DFT results

| compound | system | functional | remark | nuclear stopping cross section (at 215 eV) [eV Å²] | nuclear stopping cross section (at 644 eV) [eV Å²] | nuclear stopping cross section (at 2145 eV) [eV Å²] | nuclear stopping cross section (at 6435 eV) [eV Å²] |
|---|---|---|---|---|---|---|---|
| isolated neutral Ta–Pb atom pair | lowest electronic state found, classical scattering by the repulsive part of the potential, Pb striking Ta at rest, by laboratory energy | scalar-relativistic r2SCAN | not checked against measurements | 635 | 1250 | 2440 | 4260 |